{"formula": "In5Ga2Te5Se2", "sg": "Cm", "case": "Bi substituting for In (site 4 of 5), 1 in 15", "xc": "r²SCAN", "lattice constant a [Å]": 7.418, "lattice constant b [Å]": 4.280, "lattice constant c [Å]": 24.54, "mean distance from the doped site to its 6 nearest neighbours [Å]": 3.145, "change in volume per atom [%]": 0.788}
{"formula": "CuPdPtCo", "sg": "#99", "case": "Fe atom occupying a Co lattice site (FeCo), 1 out of 8", "xc": "r²SCAN", "lattice constant a [Å]": 2.735, "lattice constant c [Å]": 7.143, "mean distance from the doped site to its 12 nearest neighbours [Å]": 2.662, "change in volume per atom [%]": 0.431}
{"formula": "Sc3SbSe2", "sg": "C2/c", "case": "Te substituting for Se (site 1 of 2), 1 in 12", "xc": "r²SCAN", "lattice constant a [Å]": 6.896, "lattice constant b [Å]": 11.96, "lattice constant c [Å]": 6.889, "mean distance from the doped site to its 6 nearest neighbours [Å]": 2.942, "change in volume per atom [%]": 1.302}
{"formula": "HfTi3C2N2", "sg": "P4mm", "case": "V substituting for Ti (site 1 of 3), 1 in 12", "xc": "r²SCAN", "lattice constant a [Å]": 3.101, "lattice constant c [Å]": 8.685, "mean distance from the doped site to its 6 nearest neighbours [Å]": 2.198, "change in volume per atom [%]": -0.168}
{"formula": "AlSr3O", "sg": "#221", "xc": "r²SCAN", "lattice constant a [Å]": 5.167, "density [g/cm³]": 3.682, "mean distance to the nearest neighbour [Å]": 2.797, "mean distance from Al to its 12 nearest neighbours [Å]": 3.653}
{"formula": "Zn2Pt7Sr3", "sg": "#12", "xc": "r²SCAN", "lattice constant a [Å]": 9.643, "lattice constant b [Å]": 5.568, "lattice constant c [Å]": 9.107}
{"formula": "tetragonal YSi2", "xc": "GGA-PBEsol", "lattice constant a [Å]": 3.898, "lattice constant c [Å]": 14.78, "measured": "a = 4.04, c = 13.42 Å (alpha-ThSi2 type)"}
{"formula": "InZnAgTi", "sg": "#99", "case": "Sn atom occupying an In lattice site (SnIn), 1 out of 8", "xc": "r²SCAN", "lattice constant a [Å]": 2.997, "lattice constant c [Å]": 7.736, "mean distance from the doped site to its 12 nearest neighbours [Å]": 3.017, "change in volume per atom [%]": 0.221}
{"formula": "ordered Hf0.5Zr0.25Ti0.25Se2", "sg": "#3", "xc": "r2SCAN+D3(BJ)", "lattice constant a [Å]": 6.144, "lattice constant b [Å]": 7.422, "lattice constant c [Å]": 6.421, "density [g/cm³]": 6.396, "mean distance to the nearest neighbour [Å]": 2.613, "β of the conventional cell [°]": 90.08}
{"formula": "Al6P3AsSb2", "sg": "#6", "xc": "r²SCAN", "lattice constant a [Å]": 5.731, "lattice constant b [Å]": 4.053, "lattice constant c [Å]": 12.18}
{"formula": "D022 Al3Nb", "sg": "#139", "case": "Fe atom occupying an Al lattice site (FeAl) (site 2 of 2), 1 out of 27", "xc": "r²SCAN", "lattice constant a [Å]": 3.828, "lattice constant c [Å]": 8.588, "mean distance from the doped site to its 12 nearest neighbours [Å]": 2.781, "change in volume per atom [%]": -0.174}
{"formula": "NbIr", "sg": "Pmma", "case": "Ga substituting for Ir (site 1 of 2), 1 in 12", "xc": "r²SCAN", "lattice constant a [Å]": 13.75, "lattice constant b [Å]": 2.855, "lattice constant c [Å]": 4.849, "mean distance from the doped site to its 12 nearest neighbours [Å]": 2.830, "change in volume per atom [%]": 0.030}
{"formula": "InNaK2As2", "sg": "#15", "case": "Ge atom occupying an As lattice site (GeAs), 1 out of 8", "xc": "HSE", "lattice constant a [Å]": 9.633, "lattice constant b [Å]": 15.44, "lattice constant c [Å]": 6.796, "mean distance from the doped site to its 4 nearest neighbours [Å]": 2.906, "change in volume per atom [%]": 0.903}
{"formula": "Zn3MoN4", "sg": "Pmn21", "case": "Si substituting for N (site 2 of 3), 1 in 16", "xc": "HSE", "lattice constant a [Å]": 6.559, "lattice constant b [Å]": 5.697, "lattice constant c [Å]": 5.418, "mean distance from the doped site to its 4 nearest neighbours [Å]": 2.357, "change in volume per atom [%]": 3.792}
{"formula": "CrCdRbCl6", "sg": "#149", "xc": "HSE", "lattice constant a [Å]": 6.567, "lattice constant c [Å]": 7.303}
{"formula": "ordered W0.5Mo0.5S0.5Te1.5", "sg": "#11", "xc": "r2SCAN+rVV10", "lattice constant a [Å]": 5.959, "lattice constant b [Å]": 3.451, "lattice constant c [Å]": 14.07, "density [g/cm³]": 7.979, "mean distance to the nearest neighbour [Å]": 2.563, "β of the conventional cell [°]": 91.99}